{"formula": "Ga7Te10", "sg": "R32", "xc": "DFT (r2SCAN)", "computed Eg [eV]": 1.16}
{"formula": "KAuO2", "sg": "Cmcm", "case": "-2% uniaxial strain along [001]", "xc": "PBE+D3", "computed Eg [eV]": 1.52}
{"formula": "CdI2-type SiS2", "sg": "P-3m1", "xc": "DFT (r2SCAN)", "computed Eg [eV]": 1.63}
{"formula": "half-Heusler HfNiSn", "sg": "F-43m", "xc": "revPBE", "computed Eg [eV]": 0.38, "experimental value": "band gap = 0.22 eV (half-Heusler, approximate, undoped)"}